DFT results

[transition-state theory on optB88-vdW//r2SCAN+rVV10] amorphous Si3N4 with 4.3 NH2 and 4.3 NH per nm², reaction N-H* + HfCl4 → N-HfCl3* + HCl at a full inhibitor layer of pivalic acid (bound by tBuCOOH + NH2* → C5H9O2* + NH3; 3.4 per nm²), less one molecule per cell,, 1.16 nm² cell, gas at 10 Pa (remark: not checked against measurements; from a constrained structure, not a true saddle; its edge-sharing tetrahedra may be unusually reactive; one patch of a glass that a learned potential made; the slab has a lower form; the true top may be higher; with estimated vibrations): Arrhenius activation energy at 250 °C, relative to the adsorbed state = 1.85 eV, log10 of the surface reaction rate constant relative to the adsorbed state, k in s⁻¹, T = 250 °C = -4.7, lg of the reactive collision probability at the surface at 250 °C = -10.5
[transition-state theory on r2SCAN+rVV10] bare Mo(110) surface, reaction MoO2Br2 → MoOBr2* + O* at a full inhibitor layer of acetylacetone (enol) (bound by Hacac → C5H7O2* + ½ H2; 3.3 per nm²), 1.54 nm² slab cell, gas phase at 10 Pa (remark: not checked against measurements; from a constrained structure, not a true saddle; the adsorbed precursor is ionized, so this holds only at about one per cell; the top may be a constrained point on the way into the layer; with estimated vibrations): Arrhenius activation energy at 400 °C, relative to the adsorbed state = 0.50 eV, log₁₀ of the Arrhenius prefactor for the surface reaction starting from the adsorbed state, in s⁻¹, at 400 °C = 12.4, log10 of the surface reaction rate constant relative to the adsorbed state, k in s⁻¹, T = 400 °C = 8.6, log10 of forward reaction events per site per second at 400 °C, disregarding the reverse reaction = 1.0
[transition-state theory on r2SCAN+rVV10] bare Ru(0001), reaction HfCp(OMe)3 → C8H13HfO3* + H* (by C-H scission; HfCp(OMe)3 = (cyclopentadienyl)trimethoxohafnium) at a full inhibitor layer of butanethiol (bound by BuSH → C4H9S* + ½ H2; 5.7 per nm²), less one molecule per cell,, 1.57 nm² cell, gas at 10 Pa (remark: not checked against measurements; an unconfirmed saddle; with estimated vibrations): Arrhenius activation energy at 250 °C, relative to the adsorbed state = 1.18 eV, log₁₀ of the Arrhenius prefactor for the surface reaction starting from the adsorbed state, in s⁻¹, at 250 °C = 8.4, log10 of the surface reaction rate constant relative to the adsorbed state, k in s⁻¹, T = 250 °C = -3.0, log10 of the reverse rate constant in s⁻¹ at 250 °C = 5.7, lg of the reactive collision probability at the surface at 250 °C = -15.3
[transition-state theory on optB88-vdW//r2SCAN+rVV10] hydroxylated monoclinic ZrO2(-111) facet bearing 4.5 bridging OH groups per square nanometer, reaction O-H* + Ru(tmm)(CO)3 → O-Ru(CO)3(tmm·H)* (Ru(tmm)(CO)3 = tricarbonyl(trimethylenemethane)ruthenium) at a full inhibitor layer of (dimethylamino)trimethylsilane (bound by SiMe3(NMe2) + H* → SiC3H9* + C2H7N; 3.0 per nm²), less one molecule per cell,, 1.33 nm² slab cell, gas phase at 10 Pa (remark: not checked against measurements; with estimated vibrations): Arrhenius activation energy at 250 °C, relative to the adsorbed state = 1.36 eV, log10 of the surface reaction rate constant relative to the adsorbed state, k in s⁻¹, T = 250 °C = 0.0, log10 of the reverse rate constant in s⁻¹ at 250 °C = 7.8, log10 of forward reaction events per site per second at 250 °C, disregarding the reverse reaction = -4.0
[transition-state theory on r2SCAN+rVV10] bare TiN(100) surface, reaction Ru(EtCp)(dmpd) → Ru(dmpd)* + EtCp* (Ru(EtCp)(dmpd) = (2,4-dimethylpentadienyl)(ethylcyclopentadienyl)ruthenium) at a full inhibitor layer of pyridine (bound by pyridine → C5H4N* + ½ H2; 4.5 per nm²), less one molecule per cell,, 1.78 nm² slab cell, gas phase at 10 Pa (remark: not checked against measurements; from a constrained structure, not a true saddle; its electronic state is in doubt; with estimated vibrations): Arrhenius activation energy at 250 °C, relative to the adsorbed state = 6.18 eV, log₁₀ of the Arrhenius prefactor for the surface reaction starting from the adsorbed state, in s⁻¹, at 250 °C = 13.9, log10 of the surface reaction rate constant relative to the adsorbed state, k in s⁻¹, T = 250 °C = -45.7
[transition-state theory on optB88-vdW//r2SCAN+rVV10] Si(100)-(2×1), with one OH and one H on each dimer, and every OH on the same side of the row, reaction O-H* + MoO2Cl2 → O-MoO2Cl* + HCl, 1.18 nm² cell, gas at 10 Pa (remark: r2SCAN+rVV10 missed its lab check on sticking probabilities): Arrhenius activation energy at 250 °C, relative to the adsorbed state = 0.59 eV, log10 of the surface reaction rate constant relative to the adsorbed state, k in s⁻¹, T = 250 °C = 7.2, log10 of the reverse rate constant in s⁻¹ at 250 °C = 10.5, lg of the reactive collision probability at the surface at 250 °C = -2.5
[transition-state theory on optB88-vdW//r2SCAN+rVV10] bare W(110) surface, reaction Hf(NMe2)4 → C8H23HfN4* + H* (by C-H scission; Hf(NMe2)4 = tetrakis(dimethylamido)hafnium) at a full inhibitor layer of bis(dimethylamino)dimethylsilane (bound by SiMe2(NMe2)2 → SiC4H12N* + C2H6N*; 1.3 per nm²), 1.48 nm² slab cell, gas phase at 10 Pa (remark: not checked against measurements; an unconfirmed saddle; the inhibitors move aside, over an unknown barrier; with estimated vibrations): Arrhenius activation energy at 250 °C, relative to the adsorbed state = 1.56 eV, log10 of the surface reaction rate constant relative to the adsorbed state, k in s⁻¹, T = 250 °C = -6.5, log10 of the reverse rate constant in s⁻¹ at 250 °C = 8.1, lg of the reactive collision probability at the surface at 250 °C = -17.8
[transition-state theory on optB88-vdW//r2SCAN+rVV10] amorphous InGaZnO4 with 6.9 OH per nm², reaction HfCl4 → HfCl3* + Cl* at a full inhibitor layer of butanethiol (bound by BuSH + OH* → C4H9S* + H2O; 5.2 per nm²), less one molecule per cell,, 1.16 nm² cell, gas at 10 Pa (remark: not checked against measurements; from a constrained structure, not a true saddle; one patch of a glass that a learned potential made; the slab has a lower form; the top may be a constrained point on the way into the layer; with estimated vibrations): Arrhenius activation energy at 250 °C, relative to the adsorbed state = 0.66 eV, log10 of the surface reaction rate constant relative to the adsorbed state, k in s⁻¹, T = 250 °C = 8.3, log10 of the reverse rate constant in s⁻¹ at 250 °C = -1.5, lg of the reactive collision probability at the surface at 250 °C = -1.6
[transition-state theory on HSE06-D3(BJ)//r2SCAN+rVV10] amorphous Al2O3 with 7.2 OH/nm², reaction [C6H6N]* + WF6 → F* + [C6H6N]WF5 at a full inhibitor layer of aniline (bound by aniline + OH* → C6H6N* + H2O; 4.5 per nm²), 1.11 nm² slab cell, gas phase at 10 Pa (remark: not checked against measurements; from a constrained structure, not a true saddle; one patch of a glass that a learned potential made; the slab has a lower form; the top may be a constrained point on the way into the layer; with estimated vibrations): Arrhenius activation energy at 400 °C, relative to the adsorbed state = 1.73 eV, log10 of the surface reaction rate constant relative to the adsorbed state, k in s⁻¹, T = 400 °C = -1.9, lg of the reactive collision probability at the surface at 400 °C = -16.4
[transition-state theory on ωB97M-V//r2SCAN+rVV10] amorphous SiO2 with 4.1 OH/nm², reaction [C4H10O3P]* + Mo(CO)6 → [C4H10O3P]Mo(CO)5* + CO at a full inhibitor layer of butylphosphonic acid (bound by BuPO3H2 + OH* → PC4H10O3* + H2O; 3.4 per nm²), less one molecule per cell,, 1.45 nm² slab cell, gas phase at 10 Pa (remark: not checked against measurements; an unconfirmed saddle; one patch of a glass that a learned potential made; the slab has a lower form; with estimated vibrations): Arrhenius activation energy at 250 °C, relative to the adsorbed state = 1.38 eV, log10 of the surface reaction rate constant relative to the adsorbed state, k in s⁻¹, T = 250 °C = -0.9, log10 of the reverse rate constant in s⁻¹ at 250 °C = 5.9, lg of the reactive collision probability at the surface at 250 °C = -8.8
[transition-state theory on r2SCAN+rVV10] clean (001) surface of C54-type TiSi2, reaction [C4H9S]* + Ru(tmm)(CO)3 → [C4H9S]Ru(tmm)(CO)2* + CO (Ru(tmm)(CO)3 = tricarbonyl(trimethylenemethane)ruthenium) at a full inhibitor layer of butanethiol (bound by BuSH → C4H9S* + H*; 5.1 per nm²), less one molecule per cell,, 1.57 nm² slab cell, gas phase at 10 Pa (remark: not checked against measurements; a higher saddle may lie on the way; an unconfirmed saddle; the slab has a lower form; with estimated vibrations): Arrhenius activation energy at 250 °C, relative to the adsorbed state = 1.92 eV, log₁₀ of the Arrhenius prefactor for the surface reaction starting from the adsorbed state, in s⁻¹, at 250 °C = 11.4, log10 of the surface reaction rate constant relative to the adsorbed state, k in s⁻¹, T = 250 °C = -7.0, lg of the reactive collision probability at the surface at 250 °C = -20.0
[transition-state theory on HSE06-D3(BJ)//r2SCAN+rVV10] Cu2O(100) model of the Cu native oxide, with 5.6 bridging OH sites per nm², reaction O-H* + RuO4 → O-RuO3(OH)*, 1.43 nm² slab cell, gas phase at 10 Pa (remark: r2SCAN+rVV10 missed its lab check on sticking probabilities; a lower path may exist; a structure isn't fully relaxed; an electron probably moves on adsorption; its electronic state is in doubt; the path was followed in a higher electronic state): Arrhenius activation energy at 250 °C, relative to the adsorbed state = 0.76 eV, log10 of the surface reaction rate constant relative to the adsorbed state, k in s⁻¹, T = 250 °C = 5.2, log10 of forward reaction events per site per second at 250 °C, disregarding the reverse reaction = 4.2
[transition-state theory on HSE06-D3(BJ)//r2SCAN+rVV10] amorphous HfO2 with 6.7 OH/nm², reaction O-H* + MoO2Cl2 → O-MoO2Cl* + HCl at a full inhibitor layer of aniline (bound by aniline + OH* → C6H6N* + H2O; 4.2 per nm²), 1.19 nm² slab cell, gas phase at 10 Pa (remark: not checked against measurements; an unconfirmed saddle; one patch of a glass that a learned potential made; with estimated vibrations): Arrhenius activation energy at 400 °C, relative to the adsorbed state = 0.69 eV, log10 of the surface reaction rate constant relative to the adsorbed state, k in s⁻¹, T = 400 °C = 5.5, lg of the reactive collision probability at the surface at 400 °C = -7.7
[transition-state theory on rev-vdW-DF2//r2SCAN+rVV10] bare WC(0001), ending in W, reaction Ru(EtCp)2 → C14H17Ru* + H* (by C-H scission; Ru(EtCp)2 = bis(ethylcyclopentadienyl)ruthenium), 0.88 nm² slab cell, gas phase at 10 Pa (remark: this method missed its lab check on sticking probabilities; crowded by its periodic images; the adsorbed molecule has a nearly broken bond): Arrhenius activation energy at 250 °C, relative to the adsorbed state = 0.49 eV, log10 of the surface reaction rate constant relative to the adsorbed state, k in s⁻¹, T = 250 °C = 9.4
[transition-state theory on optB88-vdW//r2SCAN+rVV10] bare Pt(111) surface, reaction MoCl5 → MoCl4* + Cl* at a full inhibitor layer of 3-hexyne (bound by hexyne → C6H9* + ½ H2; 3.0 per nm²), 1.67 nm² slab cell, gas phase at 10 Pa (remark: not checked against measurements; a surface atom is drawn up, over an unknown barrier; an unconfirmed saddle; each molecule is taken to wait as the bound ion; the adsorbed precursor is ionized, so this holds only at about one per cell; with estimated vibrations): Arrhenius activation energy at 400 °C, relative to the adsorbed state = 2.16 eV, log10 of the surface reaction rate constant relative to the adsorbed state, k in s⁻¹, T = 400 °C = -4.3, log10 of forward reaction events per site per second at 400 °C, disregarding the reverse reaction = -5.7
[transition-state theory on r2SCAN+rVV10] bare Cu(111), reaction HfCl4 → HfCl3* + Cl* at a full inhibitor layer of hexanethiol (bound by HexSH → C6H13S* + ½ H2; 6.1 per nm²), 1.48 nm² cell, gas at 10 Pa (remark: not checked against measurements; an inhibitor lifts off the surface, over an unknown barrier; from a constrained structure, not a true saddle; includes a rearrangement of the surface; the inhibitors move aside, over an unknown barrier; the top may be a constrained point on the way into the layer; with estimated vibrations): Arrhenius activation energy at 250 °C, relative to the adsorbed state = 1.87 eV, log₁₀ of the Arrhenius prefactor for the surface reaction starting from the adsorbed state, in s⁻¹, at 250 °C = 12.7, log10 of the surface reaction rate constant relative to the adsorbed state, k in s⁻¹, T = 250 °C = -5.2, log10 of forward reaction events per site per second at 250 °C, disregarding the reverse reaction = -15.8
[transition-state theory on optB88-vdW//r2SCAN+rVV10] fully OH-covered 4H-SiC(0001) with one OH on each top Si site, reaction O-H* + RuO4 → O-RuO3(OH)*, 0.98 nm² slab cell, gas phase at 10 Pa (remark: r2SCAN+rVV10 missed its lab check on sticking probabilities; a higher saddle may lie on the way; an electron probably moves on adsorption; on the hexagonally stacked one of this polytype's two terraces; the path was followed in a higher electronic state): Arrhenius activation energy at 250 °C, relative to the adsorbed state = 1.27 eV, log10 of the surface reaction rate constant relative to the adsorbed state, k in s⁻¹, T = 250 °C = -0.6, log10 of forward reaction events per site per second at 250 °C, disregarding the reverse reaction = -8.8
[transition-state theory on optB88-vdW//r2SCAN+rVV10] bare cubic TaN(100), distorted, reaction Mo(CO)6 → Mo(CO)5* + CO*, 1.54 nm² slab cell, gas phase at 10 Pa (remark: r2SCAN+rVV10 missed its lab check on sticking probabilities; a structure isn't fully relaxed; its electronic state is in doubt; the ideal slab's distortion is peculiar to this cell; the saddle may be that of another motion): Arrhenius activation energy at 250 °C, relative to the adsorbed state = 0.53 eV, log10 of the surface reaction rate constant relative to the adsorbed state, k in s⁻¹, T = 250 °C = 8.4, log10 of the reverse rate constant in s⁻¹ at 250 °C = 11.1, log10 of forward reaction events per site per second at 250 °C, disregarding the reverse reaction = 4.2
[transition-state theory on rev-vdW-DF2//r2SCAN+rVV10] amorphous WO3 with 4.1 OH per nm² (a model of tungsten's native oxide), reaction O-H* + Ru(EtCp)2 → O-Ru(EtCp)* + EtCpH (Ru(EtCp)2 = bis(ethylcyclopentadienyl)ruthenium) at a full inhibitor layer of trimethoxy(propyl)silane (bound by Si(nPr)(OMe)3 + H* → SiC5H13O2* + CH4O; 2.0 per nm²), less one molecule per cell,, 1.46 nm² cell, gas at 10 Pa (remark: not checked against measurements; from a constrained structure, not a true saddle; one patch of a glass that a learned potential made; with estimated vibrations): Arrhenius activation energy at 250 °C, relative to the adsorbed state = 1.15 eV, log10 of the surface reaction rate constant relative to the adsorbed state, k in s⁻¹, T = 250 °C = 2.1, lg of the reactive collision probability at the surface at 250 °C = -9.2
[transition-state theory on r2SCAN+rVV10] wurtzite CoO(0001) with 5.7 bridging OH per nm² (a model of cobalt's native oxide), carrying the product of MoCl5 → MoCl4* + Cl*, reaction MoCl4* + H2 → MoHCl3* + HCl, 1.40 nm² slab cell, gas phase at 10 Pa (remark: not checked against measurements; a lower path may exist; a spin crossing wasn't calculated; the precursor's own reaction is doubtful): Arrhenius activation energy at 250 °C, relative to the adsorbed state = 1.06 eV, log₁₀ of the Arrhenius prefactor for the surface reaction starting from the adsorbed state, in s⁻¹, at 250 °C = 12.7, log10 of the surface reaction rate constant relative to the adsorbed state, k in s⁻¹, T = 250 °C = 2.5, lg of the reactive collision probability at the surface at 250 °C = -12.3
[transition-state theory on r2SCAN+rVV10] bare Co(0001), reaction MoCl5 → MoCl4* + Cl* at a full inhibitor layer of acetylacetone (enol) (bound by Hacac → C5H7O2* + ½ H2; 2.7 per nm²), 1.47 nm² cell, gas at 10 Pa (remark: not checked against measurements; each molecule is taken to wait as the bound ion; from a constrained structure, not a true saddle; the adsorbed precursor is ionized, so this holds only at about one per cell; the top may be a constrained point on the way into the layer; with estimated vibrations): Arrhenius activation energy at 400 °C, relative to the adsorbed state = 0.66 eV, log₁₀ of the Arrhenius prefactor for the surface reaction starting from the adsorbed state, in s⁻¹, at 400 °C = 12.1, log10 of the surface reaction rate constant relative to the adsorbed state, k in s⁻¹, T = 400 °C = 7.2, log10 of forward reaction events per site per second at 400 °C, disregarding the reverse reaction = 4.1